We ran HISS on V_{La} in A-La2O3 (μ_tot(q = -1) = 0 μB, μ_tot(q = -2) = 1 μB, q = -2 in a metastable atomic configuration) (remark: one charge is never the lowest (negative U)) and found that its mass-weighted lattice relaxation ΔQ between the -1 and -2 charge states is 4.88 amu^½ Å and its ΔR_max between charge states -1 and -2 is 0.86 Å.
When an In atom (bonded to 6 O; 3.54 Å from the defect) at interstitial H (charge -1; as H on metal; nearest metals In at 1.9 Å, In at 2.0 Å, Ga at 3.2 Å, Ga at 3.3 Å and In at 3.3 Å) in amorphous In-Ga-Zn oxide (In:Ga:Zn = 2:1:1) is calculated with LAK on r2SCAN geometries (remark: such values missed their lab check, which had only other elements; a learned potential made the glass; usually not the lowest form at this charge), the nuclear quadrupole interaction constant C_Q(¹¹⁵In) is 117 MHz.